Computed values

| Crystal | Symmetry | System | Functional | Workfunction [eV] |
|---|---|---|---|---|
| HfNiGe2 | Pmn21, No. 31 | (100) facet, 7.8 Å film | DFT-LDA | 4.47 |